When C-site Rh (Rh_C) in 4H-carborundum (space group P63mc) (4H phase, carbon k position, net charge +1 on the defect) is calculated with r²SCAN, the Rh self-force constant along the softest principal axis is 20.4 eV/Å², the on-site force constant of Rh along the intermediate principal axis is 20.4 eV/Å² and the largest eigenvalue of the on-site force-constant matrix of Rh is 25.7 eV/Å².